DFT results

Crystal	Space group	System	Functional	Remark	Energy of the A-step island minus the B-step island's [meV]	Energy of the A-step island minus the B-step island's (per atomic spacing of perimeter) [meV]
hexagonal Ru	P6_3/mmc	triangular Ru_15 adatom clusters on the (0001) surface, unreconstructed, monolayer-high, unfaulted stacking, 6×6 supercell, one with A-type edges (square microfacets) and the other with B-type edges (triangular microfacets)	PBEsol	not checked against measurements; includes the corners and the periodic images	1654	100.6